First-principles data

With r2SCAN, we obtain for Ti3Ru2Ag [P4/mmm] a heat of formation of -0.48 eV atom⁻¹.
With r²SCAN+rVV10, we obtain for monoclinic Na$_{3}$ScNp$_{2}$Se$_{6}$ [C2/m] a spin splitting between the valence band edges of 1.65 eV and an opposite-spin CBM relative to the overall CBM of 0.33 eV.
With r2SCAN, we obtain for tetragonal La$_{3}$AgIn$_{12}$ [P4/mmm] a main component V$_{zz}$ of the EFG tensor at Ag of -0.18 ×10²¹ V/m² and an Ag quadrupolar asymmetry parameter η$_{Q}$ of 0.00.
With r²SCAN+U, we obtain for NiTe6O13 [R-3] a 11 component of the elastic stiffness tensor in Voigt notation of 110 GPa, a 12 component of the elastic stiffness tensor in Voigt notation of 26.7 GPa, a 13 component of the elastic stiffness tensor in Voigt notation of 15.8 GPa, a 33 component of the elastic stiffness tensor in Voigt notation of 118 GPa, a 44 component of the elastic stiffness tensor in Voigt notation of 25.5 GPa and a 14 component of the elastic stiffness tensor in Voigt notation of 2.2 GPa.
Calculations on triclinic CuAmW$_{2}$O$_{8}$ [P$\bar{1}$] with r2SCAN yield a copper 3d occupation number per atom of 9.7, an occupied Cu 3d band center relative to the valence band maximum of -0.89 eV, an americium 6d occupation number per atom of 1.1, an occupied Am 6d band center relative to the valence band maximum of -5.46 eV, an americium 5f occupation number per atom of 6.2 and an occupied Am 5f band center relative to the valence band maximum of -1.04 eV.
Calculations on monoclinic Sr$_{4}$CaMg [C2/c] with r2SCAN yield a total magnetic moment per atom of 0.03 μB/atom.
With r2SCAN, we obtain for K2Na2OsO6 [C2/m] an average volume per atom of 15.1 Å³ per atom.
With r²SCAN+rVV10, we obtain for monoclinic PoBr [C2/m] an energy spacing of the two uppermost valence bands of 0.58 eV.
Calculations on monoclinic Mg$_{3}$CuIn [C2/m] with r2SCAN yield a heat of formation of -0.07 eV atom⁻¹.
Calculations on monoclinic LiAlB$_{2}$O$_{5}$ [C2/c] with r²SCAN shifted to the HSE06 gap yield a n(0) of 1.52, a high-frequency dielectric constant of 2.31, an index of refraction n for 589 nm light of 1.53, a zero-frequency electronic birefringence Δn(0) of 0.065, a birefringence (λ = 589 nm) of 0.067 and a constringence of 78.
Calculations on scheelite-type NaCeMo$_{2}$O$_{8}$ [I$\bar{4}$] with r²SCAN+U yield a computed smallest direct gap of 1.30 eV.
Calculations on PdCu3Zn4 [P4/mmm] with r2SCAN yield an average volume per atom of 12.9 Å³ per atom.